DFT results

Calculations on the reaction N-H* + BCl3 → N-BCl2* + HCl (first ligand exchange) on (101) face of α-cristobalite (SiO2) bearing 4.9 NH2 per square nanometre (1.63 nm² supercell) with HSE06-D3(BJ)//r2SCAN+rVV10 with a ωB97M-V cluster correction (remark: r2SCAN+rVV10 missed its lab check on barriers; the surface is metastable, as it has a lower form) yield an activation barrier (from the adsorbed state) of 0.75 eV, a transition-state energy (relative to the separated reactants) of -0.93 eV, a reverse barrier (from the adsorbed products) of 0.18 eV and an overall barrier (largest rise from any state to a later one, desorption included) of 0.99 eV.

Calculations on the etch step (*Ge)(*GeH)2GeH + NF2(g) → (*Ge)(*GeH)2Ge• + NHF2(g) (NF2• taking H) on Ge(110):H (1 H per top Ge) (1.36 nm² surface cell) with rev-vdW-DF2//r2SCAN+rVV10 (remark: r2SCAN+rVV10 missed its lab check on barriers; semilocal DFT tends to lower or remove radicals' barriers) yield an activation barrier (from the adsorbed state) of 0.07 eV, a transition-state energy (relative to the separated reactants) of -0.05 eV, a reverse barrier (from the adsorbed products) of 0.46 eV and an overall barrier (largest rise from any state to a later one, desorption included) of 0.23 eV.